Computed values

| Formula | Space group | Case | Method | Remark | Result |
|---|---|---|---|---|---|
| Sc4CuAg3O8 | Imm2 | - | DFT-PBEsol | - | mean electron mass 0.65 electron masses |
| monoclinic Ge1 S3 Sn1 | P21/c | two-dimensional structure, 2 ML | rev-vdW-DF2 | - | ionization potential 5.69 eV |
| Sn3F8 | P21/c | - | N12-SX | - | theoretical widest gap near the Fermi level 4.569 eV; theoretical gap between filled and empty levels 4.569 eV |
| RhCo2Ni2Al5 | P4/mmm | (110) surface, 4.0 Å film | PBEsol+SOC | doubtful | work function 4.81 eV |
| trigonal Ba3 Ni1 O9 Sb2 | P-3m1 | substitutional tin on the antimony site, 1 out of 4 | DFT-r2SCAN | - | lattice constant a 5.746 Å; lattice constant c 7.080 Å; mean distance from the doped site to its 6 nearest neighbours 2.069 Å; change in volume per atom -0.530 % |
| trigonal Bi1 In2 Ni2 | P3m1 | neutral nickel self-interstitial, 30-atom cell, chemical potentials of the pure elements | DFT-HSE06 | doubtful: it includes the strain energy of another functional's geometry | defect formation energy 0.51 eV |
| In3AlNP3 | R3m | neutral P vacancy (site 2 of 6), 48-atom cell, from the pure elements | PET-OMat-S+D3(BJ) (machine-learned potential) | - | defect formation energy 3.38 eV |
| orthorhombic La2 O5 Sn1 | Pbam | - | DFT-HSE06 | - | lattice constant a 6.599 Å; lattice constant b 9.691 Å; lattice constant c 3.379 Å; density 7.324 g/cm³; mean distance to the nearest neighbour 2.202 Å; mean distance from Sn to its 6 nearest neighbours 2.117 Å |